Calculated properties

Within r2SCAN+rVV10, the etch step (*O)SiF3 + CH2F2(g) → *OCH2F + SiF4(g) (CH2F2 breaking the last Si-O back bond; once the site has reacted with 1 HF) on hydroxylated α-quartz SiO$_{2}$(0001) (9.7 geminal silanols/nm²) (1.44 nm² cell) is found to have a dipole moment change Δμ$_{z}$ per cell (z pointing out of the surface, after minus before the step, any volatile product removed) of 0.16 e Å.
Within r2SCAN+rVV10, the etch step (*N)2(*NH)Si(OH) + H2O(g) + NH3(g) → (*N)(*NH)Si(OH)2 + *NH + NH3(g) (H2O breaking the Si-N back bond (to *N), with NH3 as the proton's relay) on NH$_{2}$/NH-terminated β-Si$_{3}$N$_{4}$(0001) (6.0 NH$_{2}$/nm², 6.0 NH/nm²) (1.50 nm² cell) is found to have a dipole moment change Δμ$_{z}$ per cell (z pointing out of the surface, after minus before the step, any volatile product removed) of 0.21 e Å.
The etch step (*Si)2(*SiH)Si• + HCl(g) → (*Si)2(*SiH)SiCl + H(g) (the dangling bond taking Cl from HCl) on dimerized Si(100)-(2×1) with one terminal Si-H bond per dimer atom (1.18 nm² cell) was studied in r2SCAN+rVV10, where its change Δp in the outward component of the cell's electric dipole moment from the starting surface to the activated complex equals -0.14 e Å, its Hirshfeld charge of the reacting Si in the TS equals 0.08 e, its Hirshfeld charge of the reacting Cl in the TS equals -0.09 e, its Hirshfeld charge of the reacting H in the TS equals -0.01 e and its dipole moment change Δμ$_{z}$ per cell (z pointing out of the surface, after minus before the step, any volatile product removed) equals -0.12 e Å.
The etch step (*Ge)GeCl3 + H(g) → *Ge• + GeHCl3(g) (H• breaking the last Ge-Ge back bond; once the site has reacted with 2 Cl2) on Cl-terminated Si$_{0.5}$Ge$_{0.5}$(100)-(2×1) with one Cl per dimer atom (at a site with one Ge that starts bonded to Cl at 2.17, Cl at 2.17, Cl at 2.19 and Ge at 2.57 Å, whose 2.57 Å bond breaks, 1.22 nm² cell) was studied in r2SCAN+rVV10 (remark: includes the strain of a crowded layer; may include the relief of strain in an etched pit; one random arrangement of the alloy), where its dipole moment change Δμ$_{z}$ per cell (z pointing out of the surface, after minus before the step, any volatile product removed) equals 0.20 e Å.
Within r2SCAN+rVV10, the reaction O-H* + GaMe3 → O-GaMe2* + CH4 (first ligand exchange) on monoclinic HfO$_{2}$(-111) bearing 2.3 terminal OH and 2.3 bridging OH per nm² (hydroxylated) (1.31 nm² cell) (remark: other bonds change too) is found to have a change in outward electric dipole moment per cell on forming the activated complex from the unreacted surface of 0.07 e Å, a vacuum-referenced highest occupied level of the reacted slab once any volatile product has desorbed of -6.57 eV, a position of the reacted slab's lowest empty electronic state relative to E$_{vac}$ after release of any product gas of -1.85 eV and a change in slab dipole per cell along the outward normal from before to after the step, once any volatile product has left of 0.27 e Å.